DFT results

| Formula | Symmetry | System | Method | Remark | Result |
|---|---|---|---|---|---|
| Au2 Pt1 | C2/m | -2.4% [100] uniaxial strain | HSE | doubtful | strain energy Es 1.011 meV/atom |
| Hf2 O6 Pb1 Sr1 | Imm2 | -2% [001] uniaxial strain | r²SCAN | - | strain energy Es 4.060 meV/atom; σ_uniaxial (tensile > 0) -4.720 GPa |
| Cd1 Cu2 O8 V2 Zn1 | C2/m | ε_biax = +1.5% in the (001) plane | PET-OMat-S (machine-learned potential) | - | strain energy Es 2.727 meV/atom; average in-plane stress (tensile positive) 2.325 GPa |
| zinc-blende BP | F-43m | +2% uniaxial strain along [110] | DFT-LDA | - | strain energy Es 5.274 meV/atom; σ_uniaxial (tensile > 0) 7.226 GPa |
| SrCO3 (strontium carbonate) | R3m | +1.5% [0001] uniaxial strain | SCAN | - | strain energy Es 0.090 meV/atom; σ_uniaxial (tensile > 0) 0.628 GPa |
| Hg2 S1 Te1 | P-4m2 | +3% (001) biaxial strain, out-of-plane dimension fixed | GGA-PBEsol | - | strain energy Es 16.08 meV/atom; average in-plane stress (tensile positive) 2.717 GPa |
| As1 Bi3 Ga3 In1 | Amm2 | ε_biax = -0.5% in the (001) plane | r²SCAN | - | strain energy Es 0.300 meV/atom; average in-plane stress (tensile positive) -0.335 GPa |
| Al3 As2 Ga1 P1 Sb1 | Pm | ε_biax = -1% in the (001) plane | r²SCAN | - | strain energy Es 2.419 meV/atom; average in-plane stress (tensile positive) -1.656 GPa |
| MgO (magnesia) | Fm-3m | +1% [001] uniaxial strain | LAK | - | strain energy Es 0.648 meV/atom; σ_uniaxial (tensile > 0) 2.515 GPa |
| caesium silver bismuth chloride double perovskite | - | -2.4% (001) biaxial strain, out-of-plane dimension fixed | mBEEF | - | strain energy Es 8.255 meV/atom; average in-plane stress (tensile positive) -1.603 GPa |
| Cd5 S1 Te4 | I-4 | +3.38% shear, axes [001] and [110] | r²SCAN | - | strain energy Es 2.448 meV/atom; shearing stress (τ) 0.704 GPa |
| Ge5 S5 Sn1 Te1 | P3m1 | ε_biax = -3.6% in the (0001) plane | rVV10 | doubtful | strain energy Es 9.969 meV/atom |
| Cu4Zr2Se3S3 | Cm | -1.5% biaxial strain in the (001) plane | GGA-PBEsol | - | strain energy Es 2.834 meV/atom; average in-plane stress (tensile positive) -1.604 GPa |
| Hg1 S2 Sn1 | P3m1 | +1.5% [11-20] uniaxial strain, lateral dimensions fixed | HSE | - | strain energy Es 1.558 meV/atom; σ_uniaxial (tensile > 0) 1.071 GPa |
| ZnSnF6 | R-3 | +3% biaxial strain in the (0001) plane, other dimensions held | PET-OMat-S (machine-learned potential) | - | strain energy Es 2.678 meV/atom; average in-plane stress (tensile positive) 0.954 GPa |
| Cd3 Mg1 S2 Se2 | R3m | ε_biax = +2% in the (0001) plane | DFT-LDA | - | strain energy Es 6.461 meV/atom; average in-plane stress (tensile positive) 2.534 GPa |